the aqueous cleavage of the Si-Si bond of Si(OSiH3)2(SiH3)-SiH3 (a cluster model of silicon under its native oxide) by HF, 3 further explicit waters, etchant at 1 mol/L, associative path by ωB97M-V/SMD//B3LYP-D4 (remark: this method missed its lab check; the change with temperature is unreliable) → Gibbs free energy of activation ΔG‡ at 80 °C for the greatest climb from the reactants or any previously reached minimum 86.6 kJ/mol, per-bond log10 TST rate (rate in s⁻¹) for 1 M etchant at T = 80 °C 0.1
cubic GaN (F-43m, No. 216), (111) coherent twin boundary, rotation twin by LDA on r2SCAN geometries → change in electron potential energy across the fault in the direction of the cation face 0.079 eV
NH3* dissociation to NH2* and H* on the Ru(0001) surface at a Cp precoverage of 1.9 nm⁻², simulation cell of 1.59 nm² in the surface plane by r2SCAN+rVV10//rev-vdW-DF2 (remark: the same calculation in rev-vdW-DF2 missed its lab check on clean surfaces' barriers) → energy barrier for the surface reaction from the adsorbed initial state 1.15 eV, E_TS − E(separately adsorbed products) 1.61 eV
the gas-phase ligand exchange HfF4 + BH3 → HfHF3 + BH2F by collision-limit rate theory on PBE0-D3(BJ)//ωB97X-D3(BJ) (remark: not checked against measurements; no saddle was found, and the real rate may be far lower) → decadic logarithm of an upper limit on the reaction rate constant in cm³ per molecule per second at 100 °C in the high-pressure limit -16.8, decadic logarithm of an upper limit on the reaction rate constant in cm³ per molecule per second at 200 °C in the high-pressure limit -14.9, decadic logarithm of an upper limit on the reaction rate constant in cm³ per molecule per second at 300 °C in the high-pressure limit -13.7, decadic logarithm of an upper limit on the reaction rate constant in cm³ per molecule per second at 400 °C in the high-pressure limit -12.9
α-cristobalite SiO2(101) with 2.4 OSiMe3 and 2.4 OH per nm², surface Si atom (bonded to O and 2 C, and to Cl of the adsorbate; 1.3 Å below the adsorbate-free surface's top heavy atom) beside reacted Cl2 (split into CH3Cl (with CH3 from the slab, with no bond to the surface) and Cl (on Si)), coverage 0.61 per nm² by PBEsol ΔSCF on r2SCAN+rVV10 geometries (remark: its lab check passed, but had no case like this; one of several forms of this termination; other products may be lower) → BE(Si 2p3/2) relative to E_vac of the surface prior to adsorption (single-line experimental calibration) 106.47 eV, Si 2p3/2 core-level shift with respect to the substrate line -1.11 eV
the reaction H2* → 2 H* on Si-terminated CoSi2(111) precovered with 16.1 Si per nm², 1.12 nm² cell by harmonic transition-state theory on optB88-vdW//rev-vdW-DF2 (remark: the same calculation in rev-vdW-DF2 missed its lab check on clean surfaces' barriers) → log₁₀ of the forward rate constant k_f (s⁻¹) at 200 °C 1.5, log₁₀ of the forward rate constant k_f (s⁻¹) at 300 °C 2.8, log₁₀ of the forward rate constant k_f (s⁻¹) at 400 °C 3.7, log10 k_b (s⁻¹ per site, unit coverages) at 300 °C 0.0, log10 of the reaction probability per gas-surface collision at 300 °C -8.3
reaction RuCl2(CO)3* + AlCl2* → RuCl(CO)3* + AlCl3* on the Al-terminated RuAl(100) surface by RPBE//rev-vdW-DF2 (remark: no saddle, as the path falls straight to the products) → ΔE_max of the proposed path vs. separately adsorbed reactants 0.27 eV
bare TiN(100), surface Ti atom (bonded to H and 5 N; 0.1 Å below the adsorbate-free surface's top heavy atom; one of 2 alike) beside intact adsorbed trisilylamine, coverage 0.86 per nm² by r2SCAN ΔSCF on r2SCAN+rVV10 geometries (remark: its lab check passed, but had no case like this; its calibration, in a metal, may not carry over; at best metastable, as a reacted form is lower) → Ti 2p3/2 core-electron binding energy (CEBE) from E_F on a scale anchored to one measured line 454.81 eV
gas-phase reaction Al(iPr)3 + H2O → Al(iPr)2(OH) + C3H8 by transition-state theory on ωB97M-V//PBE0-D3(BJ) (remark: not checked against measurements; the reactants first form a complex; the barrier from the reactants' complex may be much higher) → common logarithm of the pseudo-unimolecular rate constant in s⁻¹ at 200 °C with the co-reactant at 100 Pa 3.5, common logarithm of the pseudo-unimolecular rate constant in s⁻¹ at 300 °C with the co-reactant at 100 Pa 3.2, common logarithm of the pseudo-unimolecular rate constant in s⁻¹ at 400 °C with the co-reactant at 100 Pa 3.0
the aqueous cleavage of the Si-O bond of Si(CH3)3-OSiH3 (a cluster model of a low-k organosilicate) by water (helped by HF), 3 further explicit waters, etchant at 1 mol/L, direct path with no adduct by ωB97M-V/C-PCM//B3LYP-D4 (remark: this method missed its lab check; the change with temperature is unreliable) → per-bond log10 TST rate (rate in s⁻¹) for 1 M etchant at T = 80 °C -6.3
model 2 of SiO2 on polar 4H-SiC surfaces, O atom (bonded to 2 Si at 1.63 to 1.64 Å with an angle of 125°; 3.1 Å from the defect's centre; 2.6 Å into the amorphous SiO2 from the interface at the Si face (0001) of 4H-SiC) at a Si dangling bond (backed by three C) with added F (charge 0; 0.1 Å into the 4H-SiC from the interface at the Si face (0001) of 4H-SiC) in a stack by PBEsol ΔSCF on HSE06 geometries (remark: atoms' shifts narrowly missed their lab check; one small model of the interface) → ΔE_B(O 1s) referenced to the average line position inside the a-SiO2 layer without the defect -0.63 eV, O 1s ΔBE (initial-state part, ref. mean BE inside a-SiO2 without the defect) -0.31 eV, final-state term in ΔE_B(O 1s), taking the interior mean of the defect-free amorphous SiO2 as zero -0.32 eV
180° domain wall on (100) in polar orthorhombic (Pca21) HfO2, tetragonal motif and polar-layer registry both preserved, strains ε_aa = +1.5% and ε_bb = 0% transverse to the polarization by PBEsol (remark: not checked against measurements) → domain wall energy 238.2 mJ/m², wall-migration barrier for the entire wall advancing one step, each O staying in its own cation tetrahedron 126.6 mJ/m², change of P across the DW, with O remaining inside its cation tetrahedron 102.9 μC/cm²
cubic Al3Sc (Pm-3m, No. 221), copper on the scandium sublattice at an SISF on (111), 1/3[-1-12] translation across the fault plane by r2SCAN (remark: not checked against measurements; a lower structure may be missing) → segregation energy at the site closest to the fault plane (negative = bound) -0.445 eV, Δγ per 1% of sites (dilute random solution estimate) -7.9 mJ/m²
corundum (Al2O3), interstitial Rh atom (Rh_i), total spin moment of 1 μB in the +2 charge state and 2 μB in the +1 charge state by DD-r2SCAN → mass-weighted displacement ΔQ between charge states +2 and +1 1.49 amu^½ Å, maximum ionic displacement between the +2 and +1 charge states 0.14 Å
polar orthorhombic (space group No. 29) HfO2 with Si on 3.12% of cation sites and uncompensated V_O on 1.56% of the O sublattice, stress-free, single Hf31SiO63 special quasirandom structure, lowest-barrier path found without constraints for polarization reversal in 32 formula units by HSE06 on r2SCAN+rVV10 geometries (remark: the saddle is unconfirmed) → calculated bandgap energy (at the transition state) 2.74 eV
wurtzite-type GaN with neodymium substituted on 8.33% of the cation sites, no applied stress, one SQS realization with cell contents Ga44Nd4N48, uniformly poled (one domain) by r2SCAN (remark: not checked against measurements) → stiffness coefficient C11 310 GPa, stiffness coefficient C12 129 GPa, stiffness coefficient C13 103 GPa, stiffness coefficient C33 333 GPa, stiffness coefficient C44 83 GPa
rhombohedral CaSi2 (R-3m, No. 166), randomly distributed Si vacancies, concentration 9% on the silicon sublattice, 6.1 per 100 sites overall by PBEsol → root-mean-square displacement of atoms from their ideal lattice positions 0.27 Å, largest principal strain against the perfect crystal at equal volume (in any cell, uncertain by up to 2 points) 2.1 %
V_O near the interfaces of a HfO2/SiO2 bilayer on Si(110), 1.2 Å into the amorphous SiO2 from interface 1, the upper (110) face of Si against SiO2, total charge 0, reaction: Si-Si + H2 → Si-H + H-Si by r2SCAN + transition-state theory with a kT/h prefactor (remark: one path at one site in one model; not checked against measurements) → lg(k_f/s⁻¹), ZPE-corrected, at 125 °C -3.4, lg(k_f/s⁻¹), ZPE-corrected, at 400 °C 3.5, log10 k_−1 (k_−1 in s⁻¹, reverse step, ZPE-corrected) at 125 °C -18.5, log10 k_−1 (k_−1 in s⁻¹, reverse step, ZPE-corrected) at 400 °C -5.4
(0001) face of wurtzite-structure ZnO after hydroxylation, carrying 5.6 OH bridges per nm², C atom (in C2H3O2; bonded to 2 O and C) of reacted acetic acid (split into C2H3O2 (on Zn) and H (on O)), surface coverage 0.92 nm⁻² by HSE06 ΔSCF on r2SCAN+rVV10 geometries (remark: the slab has an unscreened polarization field; the slab's own field lowers the top's lines by roughly 0.2 eV against the substrate's; other products may be lower; less sure, as electrons probably drifted into a level that the hole pulls down) → BE(C 1s) relative to E_vac of the surface prior to adsorption (single-line experimental calibration) 292.19 eV
gas-phase reaction SiMe3I → SiMe2I + Me by a collision-limit estimate on r2SCAN-D4//PBE0-D3(BJ) (remark: not checked against measurements) → upper bound on log10(k∞/s⁻¹) at 200 °C -19.4, upper bound on log10(k∞/s⁻¹) at 300 °C -12.7, upper bound on log10(k∞/s⁻¹) at 400 °C -8.0
amorphous In-Zn oxide (In:Zn = 1:2), H atom (neighbours Zn at 1.64 Å (which has 3 O), Zn at 1.73 Å (3 O); nearest O at 2.65 and 2.77 Å) at an O vacancy holding one H (charge 0; as H on metal; the missing O was bonded to 1 In and 3 Zn; nearest metals Zn at 2.0 Å, Zn at 2.2 Å, Zn at 2.3 Å, In at 2.4 Å and Zn at 2.7 Å) by r2SCAN (remark: a learned potential made the glass; it may ionize in a larger cell; this form is never the stable one in HSE06) → site-projected s spin magnetisation (PAW sphere) 0.008 electrons
Rh(hfac)(CO)2 adsorbed on Rh(211), hfac: hexafluoroacetylacetonate by optB88-vdW//rev-vdW-DF2 (remark: the same calculation in rev-vdW-DF2 missed its lab check) → E_ads (negative if bound) -3.93 eV, E_form (ref. Rh(s), CH4(g), H2O(g), HF(g), H2(g)) 9.65 eV
zircon-type ZrSiO4, interstitial H atom (H_i) by DD-RSH-CAM (remark: a lower state may be missing; this method missed its lab check) → q_max (stable charge states) 1 e, minimum stable charge state -1 e
Y_Al substitutional defect at the 180° DW on (10-10) in wz-AlN, zigzag IDB* kept flat while moving past a defect of charge 0, one per 93 Å² of wall, crystal biaxially strained by +2% in the basal plane by r2SCAN on r2SCAN+rVV10 geometries (remark: not checked against measurements) → easier-direction activation barrier for a domain-wall step across the defect 2.591 eV, migration barrier for the domain-wall step through the defect, harder direction 2.789 eV, overall barrier to wall passage through the defect, lower-barrier direction 2.682 eV, maximum cumulative energy rise as the domain wall passes the defect, harder direction 2.789 eV, intrinsic domain-wall motion barrier (no defect) for the same wall area 2.541 eV